BEEF-vdW on rev-vdW-DF2 geometries gives an ordered monolayer of the thiol C4H10S (R-SH → RS* + H*, R = butyl, H* on a surface anion) on bare β-Ga2O3(010) (remark: this kind of calculation missed its lab check) a most favourable monolayer density in terms of energy per molecule (of 1.46, 2.91 and 4.37) of 1.46 molecules/nm².
r2SCAN ΔSCF on r2SCAN+rVV10 geometries gives a surface Al atom (bonded to 4 O and F, and to O of the adsorbate; 1.9 Å below the adsorbate-free surface's top heavy atom) beside intact adsorbed CO2 on a-Al2O3 (7.2 F/nm²) (θ = 0.90 nm⁻²) (remark: its lab check passed, but had no case like this; one small patch, and a learned potential made the glass; the surface is metastable, as it has a lower form) an Al 2p3/2 chemical shift referenced to the substrate's own Al 2p3/2 line of 0.97 eV, an initial-state component of the Al 2p3/2 binding energy shift with respect to the substrate line of 0.77 eV and a final-state (screening) contribution to the Al 2p3/2 binding energy shift from the substrate line of 0.20 eV.